At the r2SCAN meta-GGA level, a neutral Cd-on-Al antisite defect (site 1 of 2) in triclinic CdAl2S3Se in P1 (35 atoms/cell) shows a mean outward shift of the defect site's first shell of neighbours of 0.247 Å and a largest shift of a host atom of 0.270 Å.
At the r2SCAN meta-GGA level, a neutral Pt-on-Cu antisite defect in rhombohedral Pt4Cu3 intermetallic in R3 (28 atoms/cell) shows a mean outward shift of the defect site's first shell of neighbours of 0.028 Å and a largest shift of a host atom of 0.059 Å.
At the rev-vdW-DF2 level, a neutral S vacancy in Janus SnSSe (27 atoms/cell) shows a mean outward shift of the defect site's first shell of neighbours of 0.076 Å and a largest shift of a host atom of 0.799 Å.
According to r2SCAN meta-GGA, a neutral O vacancy in trigonal barium osmium cobalt oxide (BaOsCoO6) in P312 (27 atoms/cell) (remark: doubtful) has a mean outward shift of the defect site's first shell of neighbours of 0.198 Å and a largest shift of a host atom of 0.373 Å.
At the r2SCAN meta-GGA level, a neutral Cr vacancy in orthorhombic Nb5Cr intermetallic in Cmmm (24 atoms/cell) shows a mean outward shift of the defect site's first shell of neighbours of -0.056 Å and a largest shift of a host atom of 0.095 Å.
At the r2SCAN meta-GGA level, a neutral Pd vacancy (site 1 of 5) in tetragonal MnPd14Ag intermetallic in P4/mmm (32 atoms/cell) shows a mean outward shift of the defect site's first shell of neighbours of -0.042 Å and a largest shift of a host atom of 0.050 Å.
According to r2SCAN meta-GGA, a neutral Ge vacancy in tetragonal ordered CaIrGe0.5Si0.5 in P4mm (24 atoms/cell) has a mean outward shift of the defect site's first shell of neighbours of -0.007 Å and a largest shift of a host atom of 0.135 Å.
At the r2SCAN meta-GGA level, a neutral Na-on-Hf antisite defect in monoclinic sodium bismuth hafnium oxide (NaBiHf2O6) in C2/m (30 atoms/cell) shows a mean outward shift of the defect site's first shell of neighbours of 0.242 Å and a largest shift of a host atom of 1.661 Å.
According to r2SCAN meta-GGA, a neutral Nb-on-Si antisite defect in tetragonal niobium iron silicide (Nb5Fe4Si4) in I4/m (26 atoms/cell) has a mean outward shift of the defect site's first shell of neighbours of 0.054 Å and a largest shift of a host atom of 0.139 Å.
According to r2SCAN meta-GGA, a neutral Pt vacancy (site 2 of 5) in VPt12Au3 in P4/mmm (32-atom cell) has a mean outward shift of the defect site's first shell of neighbours of -0.026 Å and a largest shift of a host atom of 0.040 Å.
According to r2SCAN meta-GGA, a neutral Co vacancy in tetragonal calcium cobalt nickel phosphide (Ca2CoNi3P4) in P-4m2 (40 atoms/cell) has a mean outward shift of the defect site's first shell of neighbours of 0.082 Å and a largest shift of a host atom of 0.095 Å.
At the r2SCAN meta-GGA level, a neutral Cu vacancy (7-fold site) in monoclinic ScCu9Al2 intermetallic in C2/m (36 atoms/cell) (remark: doubtful: a label or description may not fit the structure that was computed) shows a mean outward shift of the defect site's first shell of neighbours of -0.378 Å and a largest shift of a host atom of 2.085 Å.
According to r2SCAN meta-GGA, a neutral Hf vacancy (site 4 of 5) in Hf12Al3Sn in P4/mmm (32-atom cell) has a mean outward shift of the defect site's first shell of neighbours of -0.008 Å and a largest shift of a host atom of 0.044 Å.
According to r2SCAN meta-GGA, a neutral Rh-on-Si antisite defect in tetragonal yttrium rhodium silicide (YRh4Si2) in P4_2/mnm (28 atoms/cell) has a mean outward shift of the defect site's first shell of neighbours of 0.071 Å and a largest shift of a host atom of 0.135 Å.
According to r2SCAN meta-GGA, a neutral Hf vacancy (6-fold site) in hexagonal Hf4SiN3 in P6_3/mmc (48 atoms/cell) has a mean outward shift of the defect site's first shell of neighbours of 0.092 Å and a largest shift of a host atom of 0.102 Å.
According to r2SCAN meta-GGA, a neutral As vacancy in hexagonal calcium copper arsenide (CaCuAs) in P-6m2 (24 atoms/cell) has a mean outward shift of the defect site's first shell of neighbours of 0.107 Å and a largest shift of a host atom of 0.107 Å.